Calculated properties

crystal & symmetry & case & method & remark & formation energy [eV/atom] & experiment \\
\hline
Au$_4$CsKNa$_2$ & Pmmm & 3 + 3 superlattice & DFT-PBE & - & -0.2 & - \\
Al$_2$Ge$_2$Y & P$\bar{3}$m1 & - & PET-OMat-S (machine-learned potential) & - & -0.4 & - \\
antiperovskite CInTi$_3$ & - & - & DFT-r2SCAN & doubtful: it includes the strain energy of another functional's geometry & -0.7 & - \\
BrLaTe & Pnma & - & DFT-PBE & - & -1.8 & - \\
CNNbTa & Pmm2 & 1 + 1 superlattice & DFT-r2SCAN & - & -0.9 & - \\
InAlPSb & P3m1 & - & DFT-PBE & - & -0.2 & - \\
TiSiGe2 & P-4m2 & 1 + 1 superlattice & DFT (LDA) & doubtful: it includes the strain energy of another functional's geometry & 0.4 & - \\
CdSSeZn & R3m & - & AM05 & - & -0.6 & - \\
Mg3As2 & Pn-3m & - & MACE-MPA-0+D3(BJ) (machine-learned potential) & - & -0.4 & Mg3As2 (phase not stated): formation enthalpy = -440 kJ/mol (298 K, Knudsen effusion mass spectrometry) \\
C$_4$NbSb$_2$Ta & P3m1 & 1 + 1 superlattice & PBE+D3(BJ) & - & 0.7 & - \\
CHf$_2$N$_3$Zr$_2$ & Cm & 4 + 4 superlattice & vdW-DF-cx & - & -1.9 & - \\
Cd2SeTe & P3m1 & - & PET-OMat-S (machine-learned potential) & - & -0.5 & - \\
SSe$_2$Sn$_2$Te & Cm & 1 + 1 superlattice & PBE+D3(BJ) & - & -0.3 & - \\
AsGaInSb & R3m & - & DFT-PBEsol & - & -0.2 & - \\
GePd$_2$Si & Pmc2$_1$ & - & DFT-PBE & - & -0.5 & - \\
AsCd$_2$I & - & atomically thin sheet & rSCAN & doubtful: it includes the strain energy of another functional's geometry & -0.4 & - \\
arsenic sulfoiodide (AsSI) & Pnma & - & PET-OMat-S+D3(BJ) (machine-learned potential) & - & -0.4 & - \\
indium oxide (In$_2$O$_3$) & P$\bar{3}$m1 & - & MACE-MPA-0 (machine-learned potential) & - & -1.6 & In2O3 (Ia-3): formation enthalpy = -221.3 kcal/mol (298 K) \\
FeNiPdPt & P4/mmm & 1 + 1 superlattice & DFT (LDA) & doubtful: it includes the strain energy of another functional's geometry & 0.0 & - \\
CuIrMoNi & Pmmm & - & DFT (LDA) & doubtful: it includes the strain energy of another functional's geometry & 0.1 & - \\
Co$_4$FeMnNi$_2$ & P3m1 & 2 + 2 superlattice & SevenNet-0 (machine-learned potential) & - & 0.1 & - \\
MgVAsP & P-6m2 & 2 + 2 superlattice & DFT-PBE & - & -0.4 & - \\
Cd$_4$PdPtZn$_2$ & Pmm2 & 2 + 2 superlattice & PET-MAD-S 1.6 (machine-learned potential) & - & -0.2 & - \\
BGaIn$_2$P$_4$ & P$\bar{4}$m2 & 1 + 1 superlattice & MS2 & - & -0.1 & - \\
Cl$_6$CsRbSn & R$\bar{3}$m & 2 + 2 superlattice & DFT-PBEsol & - & -1.6 & - \\
niobium diselenide (NbSe$_2$) & - & atomically thin sheet & PBE+D3(BJ) & - & -0.7 & - \\
GaInTe$_2$ & - & atomically thin sheet & PBEsol+D3(BJ) & doubtful: it includes the strain energy of another functional's geometry & -0.1 & - \\
GaInS$_2$ & - & atomically thin sheet & PET-OMAD-S (machine-learned potential) & doubtful: it includes the strain energy of another functional's geometry & -0.6 & - \\
NiPdZn$_2$ & Pmmm & - & DFT-PBE & - & -0.4 & - \\
Cd$_2$CsHg$_2$K$_3$Sb$_4$ & Pm & 1 + 1 superlattice & DFT-PBE & - & -0.4 & - \\
NbRu$_2$Ti & P4/mmm & - & DFT-PBEsol & - & -0.5 & - \\
GeHfSiTi & Pm & - & PET-MAD-S 1.6 (machine-learned potential) & - & -0.7 & - \\